- La2Ru2B2C in C2/m: r2SCAN absolute value of the nuclear quadrupole coupling constant of ruthenium 55.6 MHz, frequency of the uppermost Ru NQR line 14.9 MHz, zz component of the B electric-field-gradient tensor in its principal axis system -1.05 ×10²¹ V/m², B-site field-gradient asymmetry parameter 0.82, absolute value of the nuclear quadrupole coupling constant of boron 1.03 MHz, frequency of the uppermost B NQR line 0.572 MHz
- NbSbTi in Pnma: r2SCAN reflectivity for light of wavelength 450 nm 51 %, reflectivity for light of wavelength 550 nm 53 %, reflectivity for light of wavelength 633 nm 55 %, reflectivity for light of wavelength 650 nm 56 %
- Ca3Pd2Sb2 in Pbcm: r2SCAN average partial charge on calcium by Bader partitioning 1.38 e, average partial charge on palladium by Bader partitioning -0.93 e, average partial charge on antimony by Bader partitioning -1.14 e
- K2NaLiO2 in Ibam: r2SCAN E_hull 32 meV per atom, cohesive energy of the solid 3.06 eV/atom, ρ 2.66 g/cm³
- LiVO2(TeO3) in P212121: r2SCAN shifted to the HSE06 gap refractive index along the a axis at 589 nm 2.17, n (E ∥ b, λ = 589 nm) 2.15, c-axis refractive index at 589 nm 2.30
- Cl6CsNaSe in P312: HSE06 calculated electronic band gap 3.93 eV
- Al3Mg7 in C2/m: r2SCAN reflectivity for light of wavelength 450 nm 87 %, reflectivity for light of wavelength 550 nm 86 %, reflectivity for light of wavelength 633 nm 85 %, reflectivity for light of wavelength 650 nm 85 %
- Ca3Ce2PuN6 in C2/m: r2SCAN shifted to the HSE06 gap refractive index approximately perpendicular to (001) at a wavelength of 589 nm 2.98, n (E ∥ b, λ = 589 nm) 3.40, refractive index at 589 nm in a direction 4° from the a axis 3.60